Calculated properties

Crystal & Space group & System & Theory & Surface energy σ [J/m2] \\
\hline
Ta2NbB2 & Cmmm & (131) surface & r²SCAN & 3.24 \\